DFT results

Ga3Ge2 (R-3m) was studied in MACE-MPA-0 (machine-learned potential) (remark: doubtful: it relaxed to a cell whose proportions differ from the given one's by over 8%), where its bulk modulus equals 41 GPa.
Nb2NiAl3 (P63/mmc) was studied in MACE-MPA-0 (machine-learned potential), where its bulk modulus equals 161 GPa.
Within MACE-MPA-0+D3(BJ) (machine-learned potential), monoclinic CuAgAl$_2$S$_3$Te (Cm) is found to have a bulk modulus of 69 GPa.
Within r²SCAN, rhombohedral CuAuSn$_6$ (R$\bar{3}$) is found to have a bulk modulus of 63 GPa.
Within SevenNet-0 (machine-learned potential), tetragonal AgZnPO$_4$ (I$\bar{4}$) is found to have a bulk modulus of 51 GPa.
Within PBEsol, tetragonal NbIr$_3$Ga$_2$ (P4/mmm) (at 5 GPa) is found to have a bulk modulus of 287 GPa.
Within PET-OMat-S (machine-learned potential), Lu9Al3O2 (P-3m1) is found to have a bulk modulus of 74 GPa.
Within Stillinger-Weber (force field), Cd2Zn3STe4 (R3m) is found to have a bulk modulus of 52 GPa.
Within PET-OMat-S (machine-learned potential), Mg4Pd3Cd (R-3m) is found to have a bulk modulus of 79 GPa.
orthorhombic AgH$_2$OCl (Pmma) was studied in PBEsol, where its bulk modulus equals 37 GPa.
Within PBEsol, trigonal Ca$_2$In$_6$Cd (P$\bar{3}$m1) is found to have a bulk modulus of 45 GPa.
Within PET-MAD-S 1.6 (machine-learned potential), monoclinic La$_4$NbAs$_2$Te (P2/m) (constrained to the La$_4$SbAs$_2$Te lattice) is found to have a bulk modulus of 40 GPa.
trigonal InAlB$_2$N$_4$ (P3m1) was studied in LDA, where its bulk modulus equals 232 GPa.
Within r²SCAN, tetragonal PtCd$_3$ (I4/mmm) is found to have a bulk modulus of 110 GPa.
Within EAM (force field), Pt2Cu3Al2 (R3m) (remark: doubtful: it relaxed to a cell whose proportions differ from the given one's by over 8%) is found to have a bulk modulus of 131 GPa.
orthorhombic ZnTiO$_3$ (Pnma) was studied in MACE-MPA-0+D3(BJ) (machine-learned potential), where its bulk modulus equals 195 GPa.